At the LDA level, scheelite-type yttrium vanadate (-2% strain applied along the [001] axis) shows a total energy per atom referenced to zero strain of 2.647 meV atom⁻¹ and an axial stress under uniaxial loading (tensile positive) of -3.798 GPa.

According to PET-OMAD-S (machine-learned potential), TaPt (Cmcm) (-1.5% biaxial strain in the (010) plane) has a total energy per atom referenced to zero strain of 8.937 meV atom⁻¹ and a mean in-plane stress σ∥ (positive = tensile) of -6.018 GPa.